Computed values

At the rev-vdW-DF2//r²SCAN+rVV10 level, the reaction O-H* + MoOCl4 → O-MoCl4(OH)* (addition across a double bond) on α-cristobalite SiO₂(101) with single silanols (one OH per surface Si) at 4.9 per nm² (lateral cell area of 1.63 nm²) (remark: not checked against measurements; a higher saddle may lie on the way) shows an activation energy with respect to the adsorbed reactant of 1.05 eV, a ΔETS with reactants at infinite separation as reference of 0.29 eV, an energy barrier of the reverse step of 0.59 eV and a ΔE‡_overall, largest rise from any state to a subsequent one of 1.05 eV. At the rev-vdW-DF2//r²SCAN+rVV10 level, the reaction B(CH3)3(g) → B(CH3)2* + CH3* (dissociative adsorption) at two bonded surface atoms (bare Si and bare Si) on otherwise H-covered Si(110) (1.25 nm² cell) (remark: r2SCAN+rVV10 missed its lab check on barriers) shows an activation energy with respect to the adsorbed reactant of 0.29 eV, a ΔETS with reactants at infinite separation as reference of -0.06 eV, an energy barrier of the reverse step of 1.71 eV and a ΔE‡_overall, largest rise from any state to a subsequent one of 0.29 eV.